{"formula": "Pb3S2Se", "sg": "Immm, orthorhombic", "case": "(0 0 1) face, thickness t = 6.3 Å", "xc": "DFT-PBE", "E_vac − EF [eV]": 4.2}
{"formula": "Ge5C", "sg": "P3m1, trigonal", "case": "neutral He_i, simulation box of 24 atoms", "xc": "DFT-PBEsol", "density of states within about 0.4 eV of the Fermi energy [states/eV per atom]": 0.121}